Simulation summary

crystal, symmetry, system, method, remark, CQ(⁶¹Ni) [MHz]
monoclinic HfO₂, P2₁/c, "nickel in an interstitial position, charge +1, spin 1/2, about Ci symmetry, nucleus: Ni with 4 O at 1.98 to 1.99 Å and 2 Hf at 2.47 to 2.48 Å, part of the defect and with the most spin", r²SCAN on HSE06 geometries, not checked against measurements, -14.7